Formula	Space group	Case	Method	Remark	DOS within ~0.4 eV of E$_F$ [states/eV per atom]
orthorhombic LaGe$_5$	Immm, No. 71	-	HSE06	-	0.345
trigonal ordered ZrPtS$_{0.5}$Se$_{3.5}$	P3m1, No. 156	phosphorus substitutional on selenium (site 3 of 7), 1 in 21	HSE06+D3(BJ)	-	0.097
Ba5Pt2In	Fmmm	Ge substituting for In, 1 in 4	r²SCAN+SOC	-	0.693
trigonal TaW$_3$Se$_7$Te	P3m1, No. 156	sulfur substitutional on tellurium, 1 in 4	rev-vdW-DF2	-	0.211
α-NbPd$_3$	-	yttrium substitutional on niobium, 1 in 9	BEEF-vdW	-	0.499
CaAu2Si2	I4/mmm	-	r²SCAN	-	0.276
monoclinic Co$_4$Si$_5$	P2$_1$/m, No. 11	-	r²SCAN+rVV10	-	0.317
tetragonal TiV$_5$W$_2$	I4/mmm, No. 139	scandium substitutional on titanium, 1 in 4	rev-vdW-DF2	-	1.416
tetragonal Sc$_4$BiTe$_3$	I4/mmm, No. 139	-	SCAN	-	0.705
hexagonal TiMo$_2$GaC$_2$	P6$_3$/mmc, No. 194	neutral antisite gallium on the titanium sublattice, 48-atom cell	LDA	-	0.450
tetragonal Ba$_2$Pt$_3$CuGe$_4$	P$\bar{4}$m2, No. 115	-	r²SCAN	-	0.482
tetragonal RuCu$_2$Al$_3$	P4/mmm, No. 123	-	vdW-DF3-opt2	doubtful	0.233